DFT results

r²SCAN gives tetragonal AgCuCdSiTe₄ in I-4 a CBM effective mass of 0.08 mₑ.